Within r2SCAN+rVV10, the reaction RuCp2 → C10H9Ru* + H* (by C-H scission; RuCp2 = bis(cyclopentadienyl)ruthenium) at a full inhibitor layer of aniline (bound by aniline → C6H6N* + ½ H2; 5.4 per nm²), less one molecule per cell, on Cu(111) (clean surface) (1.48 nm² cell) is found to have a Bader charge of the reacting Cu atom at the transition state of 0.22 e, a Bader charge of the reacting C atom at the transition state of -0.29 e and a Bader charge of the reacting H atom at the transition state of -0.15 e.